crystal	system	functional	remark	result	measured
TiB (001) on a SrCuAs (10-10) substrate	-	r2SCAN+rVV10 with HSE06 band edges	this method failed a lab check: a barrier's change between two metals on one substrate	n-type Schottky barrier 0.46 eV; p-type Schottky barrier 0.07 eV	-
In<sub>0.4375</sub>Al<sub>0.5625</sub>P/Hg<sub>0.0625</sub>Zn<sub>0.9375</sub>S<sub>0.6875</sub>Te<sub>0.3125</sub> heterostructure, strained to GaAs (110)	-	HSE06 + spin-orbit coupling	-	valence band offset ΔE<sub>v</sub> (positive if lower in the second layer) -0.185 eV; calculated energy gap of the first layer 2.196 eV; calculated energy gap of the second layer 1.876 eV	-
SrPd<sub>2</sub> (110)/CaP (10-10)	-	r2SCAN+rVV10	-	minimum atom–atom distance between film and substrate 2.49 Å; interface dipole 0.78 eV	-
Fm-3m MnS(100) on P-421m BaSe3(001)	-	r2SCAN+rVV10	-	work of interfacial separation 0.33 J/m^2; minimum atom–atom distance between film and substrate 2.83 Å; interface dipole 0.10 eV	-
Hf3Ca on amorphous Al2O3	-	DFT (r2SCAN)	a learned potential made the glass; this method failed a lab check: effective work function on HfO₂	effective work function (EWF) 3.306 eV	-
Re (0001)/TaN-ended Ta<sub>2</sub>N (10−11)	-	r2SCAN+rVV10	-	work of separation (WoS) 3.59 J/m^2; metal–substrate work of adhesion W<sub>a</sub> (not exceeding 2σ_metal) 3.59 J/m^2; θ<sub>c</sub> 83 °; interface distance d<sub>int</sub> 2.11 Å	-
3C-SiC (110)–Mg<sub>3</sub>La interface	-	DFT (r2SCAN)	-	interface energy per unit area 1.65 J/m^2	-
F-terminated diamond (110)–Nb interface	-	DFT (r2SCAN)	-	interface energy per unit area -2.42 J/m^2	-
InSb/MgSe<sub>0.0625</sub>Te<sub>0.9375</sub> heterostructure, strained to InSb (110)	-	HSE06 + spin-orbit coupling	-	valence band offset ΔE<sub>v</sub> (positive if lower in the second layer) 1.501 eV; calculated energy gap of the first layer 0.077 eV; calculated energy gap of the second layer 2.753 eV	-
Ga<sub>2</sub>AsP (001) [zincblende (100)] on CuBr (100), fit 2	-	r2SCAN+rVV10 with dielectric-dependent hybrid r2SCAN band edges	not checked against measurements	valence band offset ΔE<sub>v</sub> (positive if lower in the substrate) 1.15 eV; conduction band offset ΔE<sub>c</sub> (positive if lower in the substrate) 0.32 eV	-
monolayer Mo<sub>0.5</sub>W<sub>0.5</sub>Se<sub>2</sub> stacked on monolayer PtSSe	-	r2SCAN+rVV10	-	interface binding energy 16.03 meV/Å²; vertical distance between the layers 3.525 Å; interface dipole -0.042 eV	-
GaAs (001)–ZrRu interface	-	r2SCAN with HSE06 band edges	this method failed its lab check	n-type Schottky barrier 0.44 eV; p-type Schottky barrier 0.79 eV	-
Ni<sub>2</sub>Si (001) on a Ba<sub>2</sub>ZrS<sub>4</sub> (001) substrate	-	r2SCAN+rVV10 with HSE06 band edges	this method failed a lab check: a barrier's change between two metals on one substrate	n-type Schottky barrier -0.54 eV; p-type Schottky barrier 1.90 eV	-
Zr<sub>3</sub>Nb on top of HfO<sub>2</sub>	-	r2SCAN with HSE06 band edges	a learned potential made the glass; doubtful	p-type Schottky barrier 4.311 eV	-
Si (111)–Sc<sub>5</sub>Si<sub>3</sub> interface, with segregated In	-	r2SCAN with HSE06 band edges	this method failed its lab check	n-type Schottky barrier 0.23 eV; p-type Schottky barrier 0.89 eV	-
WP<sub>2</sub> (021)/cubic ZnS (110)	-	r2SCAN+rVV10	this method failed a lab check: work of separation	work of interfacial separation 0.61 J/m^2	-
Cu<sub>2</sub>CdSiSe<sub>4</sub> (010)/CaF<sub>2</sub> (111)	-	r2SCAN+rVV10	-	work of interfacial separation 0.31 J/m^2; minimum atom–atom distance between film and substrate 2.34 Å; interface dipole 0.52 eV	-
Au (001)/LiNbO<sub>3</sub> (11−20)	-	r2SCAN+rVV10 with HSE06 band edges	-	n-type Schottky barrier 1.07 eV	-
ZnSe (110) on GaAs (110)	-	r2SCAN+rVV10 with dielectric-dependent hybrid r2SCAN band edges	this method missed its lab check	conduction band offset ΔE<sub>c</sub> (positive if lower in the substrate) 0.23 eV	the interface of ZnSe with GaAs: conduction band offset 0.26 eV (in size, (001) face, ZnSe on GaAs(001), Zn-rich interface, photoemission)
SiGe (110)/GaAs (110)	-	r2SCAN+rVV10	-	work of separation (WoS) 2.30 J/m^2; d<sub>min</sub> across the interface 2.39 Å; interface dipole 0.24 eV	-
AlGaN<sub>2</sub> (100) [wurtzite (11-20)] on HfSe<sub>3</sub> (001)	-	r2SCAN+rVV10 with HSE06 band edges	-	valence band offset ΔE<sub>v</sub> (positive if lower in the substrate) -0.56 eV; conduction band offset ΔE<sub>c</sub> (positive if lower in the substrate) 3.00 eV	-
Te in place of Si at the interface of Sc3Si5(11-20) on Si(001)	1.12×10¹⁴ per cm²	DFT (r2SCAN)	a lone dopant may differ; an idealized interface; this method failed its lab check	E(impurity at interface) − E(impurity in bulk Si) -2.54 eV; segregation energy from bulk Sc<sub>3</sub>Si<sub>5</sub> -0.41 eV; ΔE for impurity transfer (bulk Si → bulk Sc<sub>3</sub>Si<sub>5</sub>) -2.13 eV; n-SBH shift relative to the undoped interface 0.02 eV	-
GaAs (001)–LaIr<sub>5</sub> interface	-	r2SCAN with HSE06 band edges	this method failed its lab check	n-type Schottky barrier 0.54 eV; p-type Schottky barrier 0.68 eV	-
largely disordered Sr on amorphous Al2O3 with 2 O/nm² between them	-	DFT (r2SCAN)	a learned potential made the glass	electrode work function (WF) after interface cleavage 2.758 eV; unrelaxed W<sub>ad</sub> 2.506 J/m^2	-
largely disordered Cd on top of HfO<sub>2</sub>, interfacial oxygen 2 nm⁻²	-	DFT (r2SCAN)	a learned potential made the glass; this method failed its lab check	effective work function (EWF) 4.580 eV	-
InAs (100) on AlInAs<sub>2</sub> (001) [zincblende (100)], fit 4	-	r2SCAN+rVV10 with HSE06 band edges	not checked against measurements	valence band offset ΔE<sub>v</sub> (positive if lower in the substrate) 0.18 eV; conduction band offset ΔE<sub>c</sub> (positive if lower in the substrate) -0.92 eV	-
Bi<sub>4</sub>Se<sub>3</sub> (0001)/MgO (100)	-	r2SCAN+rVV10	this method failed a lab check: work of separation	work of interfacial separation 0.33 J/m^2	-
F-43m InP(100) on F-43m ZnSe(100), fit 2	-	r2SCAN+rVV10 with dielectric-dependent hybrid r2SCAN band edges	-	valence band offset ΔE<sub>v</sub> (positive if lower in the substrate) 0.28 eV	-
Ni(111) on BaWO4(101) (scheelite structure)	-	r2SCAN+rVV10 with HSE06 band edges	-	n-type Schottky barrier 2.17 eV	-
LaYO<sub>3</sub> (100)/Pb<sub>2</sub>ZrTiO<sub>6</sub> (100) [perovskite (110)]	-	r2SCAN+rVV10	-	minimum atom–atom distance between film and substrate 1.96 Å	-
V<sub>3</sub>Sn (100) on an Ag<sub>2</sub>BaGeS<sub>4</sub> (001) substrate	-	r2SCAN+rVV10 with HSE06 band edges	this method failed a lab check: a barrier's change between two metals on one substrate	n-type Schottky barrier 0.88 eV; p-type Schottky barrier 0.75 eV	-
Ta (110)/MgO (001)	-	r2SCAN+rVV10	this method failed a lab check: a work of adhesion's change between two substrates	work of separation (WoS) 0.92 J/m^2; metal–substrate work of adhesion W<sub>a</sub> (not exceeding 2σ_metal) 0.92 J/m^2; θ<sub>c</sub> 133 °	-